Calculated properties

Hf₃Se₈Ti (P1, #1); SevenNet-0+D3(BJ) (machine-learned potential); bulk modulus: 61 GPa
Gd3CuO6 (P-1); r²SCAN; bulk modulus: 138 GPa
KAcSeTe (R3m); PET-OMat-S (machine-learned potential); bulk modulus: 25 GPa
O₈SnSr₄Ti (C2/m, #12); rigid-ion Morse (force field) (remark: doubtful); bulk modulus: 115 GPa
Cd₅HgSe₈Zn₂ (P3m1, #156); Stillinger-Weber (force field); bulk modulus: 57 GPa
Al₂Ga₂S₂Se₃Te (P1, #1); PBEsol; bulk modulus: 31 GPa
CCuS₂Ta₂ (P3m1, #156); PBEsol; bulk modulus: 179 GPa
Co₄SnZr (F-43m, #216); PBEsol; bulk modulus: 190 GPa
CuRh₂Si (P4/mmm, #123); MACE-MPA-0 (machine-learned potential); bulk modulus: 205 GPa
KRbGeAs2 (Ima2); PET-MAD-S 1.6 (machine-learned potential); bulk modulus: 21 GPa
BiCu₂Hg (Pmmn, #59); PBEsol; bulk modulus: 86 GPa
CsNaHgTe2 (I-4m2); PET-OMat-S (machine-learned potential); bulk modulus: 15 GPa
NiWZr₂ (P4/mmm, #123); SevenNet-l3i5 (machine-learned potential); bulk modulus: 161 GPa
Hg₅S₂Se₃ (R3m, #160); Stillinger-Weber (force field); bulk modulus: 58 GPa
Hg₂Pb₃Se₃Te₂ (Cm, #8); PET-OMat-S (machine-learned potential); bulk modulus: 20 GPa
C₂Hf₂V (R-3m, #166); PET-OMat-S (machine-learned potential); bulk modulus: 179 GPa